First-principles data

[r²SCAN] alpha-zinc metaphosphate: centroid of the Zn-projected phonon DOS = 173 cm-1, centroid of the P-projected phonon DOS = 640 cm-1, centroid of the O-projected phonon DOS = 538 cm-1
[r2SCAN+rVV10] Cu2AuF8 [P-1]: centroid of the Cu-projected phonon DOS = 242 cm-1, centroid of the Au-projected phonon DOS = 143 cm-1, centroid of the F-projected phonon DOS = 303 cm-1
[r2SCAN+rVV10] Rb2S2 (rubidium disulfide) [P-62m]: centroid of the Rb-projected phonon DOS = 77 cm-1, centroid of the S-projected phonon DOS = 185 cm-1
[r2SCAN+rVV10] K8Bi2Se [Immm]: centroid of the K-projected phonon DOS = 94 cm-1, centroid of the Bi-projected phonon DOS = 52 cm-1, centroid of the Se-projected phonon DOS = 76 cm-1
[r2SCAN+rVV10] Ho6RhBi2 [P-62m]: centroid of the Ho-projected phonon DOS = 89 cm-1, centroid of the Rh-projected phonon DOS = 87 cm-1, centroid of the Bi-projected phonon DOS = 84 cm-1
[r2SCAN+rVV10] BaCaAg2As2 [P-3m1]: centroid of the Ba-projected phonon DOS = 86 cm-1, centroid of the Ca-projected phonon DOS = 158 cm-1, centroid of the Ag-projected phonon DOS = 94 cm-1, centroid of the As-projected phonon DOS = 136 cm-1
[r2SCAN+rVV10] La2GeI2 [P-3m1]: centroid of the La-projected phonon DOS = 104 cm-1, centroid of the Ge-projected phonon DOS = 137 cm-1, centroid of the I-projected phonon DOS = 74 cm-1
[r²SCAN] SrIr2P2 [P3221]: centroid of the Sr-projected phonon DOS = 130 cm-1, centroid of the Ir-projected phonon DOS = 134 cm-1, centroid of the P-projected phonon DOS = 358 cm-1
[r²SCAN] Mg2Cr3VS8 [R-3m]: centroid of the Mg-projected phonon DOS = 264 cm-1, centroid of the Cr-projected phonon DOS = 231 cm-1, centroid of the V-projected phonon DOS = 213 cm-1, centroid of the S-projected phonon DOS = 260 cm-1
[r²SCAN] AgAuS4 [P2/c]: centroid of the Ag-projected phonon DOS = 69 cm-1, centroid of the Au-projected phonon DOS = 108 cm-1, centroid of the S-projected phonon DOS = 260 cm-1
[r2SCAN+U] CuCr2O4 [I41/amd]: mean vibrational frequency = 387 cm-1, Debye temperature from the mean phonon frequency = 743 K, largest phonon band gap = 0 cm-1, zero-point energy correction = 72.0 meV/atom, c_V(298 K) = 0.555 J g⁻¹ K⁻¹
[r²SCAN] NaMgF3 (sodium magnesium fluoride) [Pnma]: centroid of the Na-projected phonon DOS = 184 cm-1, centroid of the Mg-projected phonon DOS = 364 cm-1, centroid of the F-projected phonon DOS = 287 cm-1
[r2SCAN+rVV10] CuCdAlTe3 [Cm]: centroid of the Cu-projected phonon DOS = 123 cm-1, centroid of the Cd-projected phonon DOS = 97 cm-1, centroid of the Al-projected phonon DOS = 275 cm-1, centroid of the Te-projected phonon DOS = 113 cm-1
[r²SCAN] AlCr5S8 [F-43m]: centroid of the Al-projected phonon DOS = 305 cm-1, centroid of the Cr-projected phonon DOS = 221 cm-1, centroid of the S-projected phonon DOS = 269 cm-1
[r²SCAN] Ca2MnAs2 [Cmc21]: centroid of the Ca-projected phonon DOS = 171 cm-1, centroid of the Mn-projected phonon DOS = 164 cm-1, centroid of the As-projected phonon DOS = 144 cm-1
[r²SCAN] BaAu2(SO4)4 [C2/m]: centroid of the Ba-projected phonon DOS = 96 cm-1, centroid of the Au-projected phonon DOS = 146 cm-1, centroid of the S-projected phonon DOS = 664 cm-1, centroid of the O-projected phonon DOS = 518 cm-1
[r2SCAN+U] LaNiTeO6 [C2]: centroid of the La-projected phonon DOS = 118 cm-1, centroid of the Ni-projected phonon DOS = 302 cm-1, centroid of the Te-projected phonon DOS = 252 cm-1, centroid of the O-projected phonon DOS = 445 cm-1
[r²SCAN] BaMnGe [P4/nmm]: mean vibrational frequency = 123 cm-1, Debye temperature from the mean phonon frequency = 236 K, largest phonon band gap = 0 cm-1, zero-point energy correction = 22.9 meV/atom, c_V(298 K) = 0.273 J g⁻¹ K⁻¹
[r2SCAN+rVV10] BaSrNI [R-3m]: centroid of the Ba-projected phonon DOS = 91 cm-1, centroid of the Sr-projected phonon DOS = 118 cm-1, centroid of the N-projected phonon DOS = 264 cm-1, centroid of the I-projected phonon DOS = 78 cm-1
[r²SCAN] RbEu(SO4)2 [C2/c]: centroid of the Rb-projected phonon DOS = 72 cm-1, centroid of the Eu-projected phonon DOS = 120 cm-1, centroid of the S-projected phonon DOS = 672 cm-1, centroid of the O-projected phonon DOS = 503 cm-1
[r2SCAN+rVV10] PtSnS4 [C2/m]: centroid of the Pt-projected phonon DOS = 154 cm-1, centroid of the Sn-projected phonon DOS = 146 cm-1, centroid of the S-projected phonon DOS = 278 cm-1
[r2SCAN+rVV10] Cs2PdCl4 (cesium tetrachloropalladate(II)) [P4/mmm]: centroid of the Cs-projected phonon DOS = 58 cm-1, centroid of the Pd-projected phonon DOS = 149 cm-1, centroid of the Cl-projected phonon DOS = 169 cm-1
[r²SCAN] 6H-perovskite Ba3ZrIr2O9: centroid of the Ba-projected phonon DOS = 100 cm-1, centroid of the Zr-projected phonon DOS = 230 cm-1, centroid of the Ir-projected phonon DOS = 201 cm-1, centroid of the O-projected phonon DOS = 409 cm-1
[r2SCAN+rVV10] PbF4 [I4/mmm]: centroid of the Pb-projected phonon DOS = 140 cm-1, centroid of the F-projected phonon DOS = 267 cm-1